DFT results

With G0W0@r2SCAN + r2SCAN relaxation energies, we obtain for Ir_Ga in wurtzite GaN (P6₃mc) (remark: spin-orbit coupling matters here, and is left out; less sure for a partly filled d or f shell; the host's gap may be too narrow; not converged with the cell's size; not checked against measurements) a (2+/+) level relative to the valence band maximum of 1.43 eV.
Calculations on B_Hf in ordered Hf₀.₅Zr₀.₅O₂ (P2₁) (ordered alloy) with G0W0@r2SCAN + r2SCAN relaxation energies (remark: a charge may not be stable; the host's gap may be too narrow; the carriers probably lie mostly on the host's atoms; not converged with the cell's size; not checked against measurements) yield a (2+/+) level relative to the valence band maximum of 0.28 eV.
With r2SCAN+rVV10 with HSE06 band edges, we obtain for Cᵢ in hexagonal CdS (remark: a lower state may be missing; a charge may not be stable) a (2+/+) level relative to the valence band maximum of 0.62 eV and a (2+/+) level's depth below the conduction band minimum of 1.61 eV.
Calculations on Oᵢ in sphalerite ZnSe with r2SCAN with HSE06 band edges (remark: a lower state may be missing; the host's gap may be too narrow) yield a (0/2-) level relative to the valence band maximum of 1.56 eV and a (0/2-) level's depth below the conduction band minimum of 0.86 eV.